Simulation summary

Task: estimate the HSE06+D3(BJ) result for a neutral Al monovacancy (next to 4 As) in Al$_4$PAs$_2$Sb in P3m1 (32-site supercell) (remark: doubtful: the moment doesn't fit the electron count, so bands are partly filled on this k-mesh).
Answer: theoretical largest spacing between adjacent energy levels near the Fermi level 0.701 eV, theoretical ε(lowest unoccupied) − ε(highest occupied) 0.000 eV, net magnetic moment of the simulation cell (spin only) 2 μB and largest local magnetic moment (spin contribution) 0.319 μB